Computed values

With r²SCAN, we obtain for Ra2MgPtO6 (space group Fm-3m) a local magnetic moment on Pt of 0.54 Bohr magnetons and a local magnetic moment on O of 0.19 Bohr magnetons.
Calculations on As2 O7 V1 Zn1 (space group P21/c, no. 14) with r2SCAN+U yield a local magnetic moment on V of 0.72 Bohr magnetons.